Simulation summary

With HISS, we obtain for FeSnPb (#46) (spins antiparallel between neighbouring (100) planes) a magnetic moment of 0.00 μB/atom.